| crystal | space group | functional | average distance from the Pb site to its 2 nearest neighbors [Å] |
|---|---|---|---|
| Pb4H8N2S2 | C2/c | r2SCAN+rVV10 | 2.151 |